{"formula": "monoclinic Tl₃Mo₁₅Se₁₉(001)", "sg": "P2₁/m", "xc": "PET-MAD", "non-dissociative H₂ adsorption energy for structures optimised and evaluated with a machine-learning interatomic potential [eV]": -0.21}
{"formula": "cubic Cu₆MgO₈(111)", "sg": "Fm-3m", "xc": "PET-MAD", "non-dissociative H₂ adsorption energy for structures optimised and evaluated with a machine-learning interatomic potential [eV]": -0.18}